Calculated properties

formula & space group & system & theory & result \\
\hline
α-Al2O3 & R-3c & F on O's site next to a vacancy of O, charge 0, spin 1/2, about C1 symmetry, nucleus: Al with 5 O at 1.88 to 2.01 Å, 2.71 Å from the atom with the most spin & HSE06 & quadrupole coupling eQVzz/h of ²⁷Al -6.44 MHz; field-gradient asymmetry η 0.35; net spin on the atom (in its Voronoi cell) 0.186 electrons; net s spin on the atom (in its PAW sphere) 0.050 electrons; net p spin on the atom (in its PAW sphere) 0.043 electrons; net d spin on the atom (in its PAW sphere) 0.008 electrons \\
wurtzite aluminum nitride & P6$_3$mc, #186 & nitrogen-on-aluminum antisite, charge -3, spin 1/2, about C1 symmetry, nucleus: Al with 4 N at 1.79 to 1.89 Å, 1.79 Å from the atom with the most spin & r2SCAN on HSE06 geometries & quadrupole coupling eQVzz/h of ²⁷Al 7.65 MHz; net spin on the atom (in its Voronoi cell) 0.025 electrons \\